With DFT-PBEsol, we obtain for YZn2 (P-62m, #189) a calculated band gap of 0.00 eV. Calculations on Cu3NZn (Pm-3m, #221) with DFT-HSE06 (remark: doubtful: it includes the strain energy of another functional's geometry) yield an energy of formation of 0.32 eV per atom. With DFT-r2SCAN, we obtain for Al2GaInP4 (Pmm2, #25) a highest zone-centre vibration of the computed cell of 435.1 cm⁻¹ and an energy of mixing from InGa3P4 and InAl3P4 in the Pmm2 structure of 0.005 meV/atom. With GFN1-xTB (tight binding), we obtain for beta-Sn (I41/amd) (-1% biaxial strain in the (110) plane) an energy relative to the unstrained cell of 3.065 meV/atom and a mean in-plane stress, positive in tension of -1.935 GPa.